## columbium [Im-3m], substitutional Os on the Nb site at the 1/2⟨111⟩ screw dislocation, dislocation with b = 1/2⟨111⟩ lying along ⟨111⟩, defect–image distance 8.5 Å along the line
GGA-PBEsol results
bulk value of the shortest Os bond length: 2.78 Å
Löwdin atomic charge on Os (bulk): 0.20 e